Computed values

Compound, Space group, Theory, Heat of formation [eV/atom]
Ir2LaB2, Fddd, DFT-r2SCAN, -0.85